Simulation summary

CH2CH(CH2)O* → CH2CH(CH)O* + H* on Mo(111) by RPBE//rev-vdW-DF2 (remark: not checked against measurements) => reaction energy at infinite separation of the adsorbed species 0.09 eV
the reaction Ru(C2H5)Cl(CO)3* → RuCl(CO)3* + C2H5* on Ru(0001) by optB88-vdW//rev-vdW-DF2 (remark: this method puts whole depositions too far uphill; a ligand is bound by another atom than usual) => reaction energy at infinite separation of the adsorbed species -0.58 eV